aqueous [Zn(CH3O3S)(H2O)5]⁺, octahedral, singlet, ligand bound by 1 sulfuryl O; ligand, in any protonation state: methanesulfonate by B3LYP-D4/C-PCM with no outer waters => bond length from Zn to the ligand's sulfuryl O 2.120 Å, shortest bond length from Zn to water 2.120 Å, longest bond length from Zn to water 2.139 Å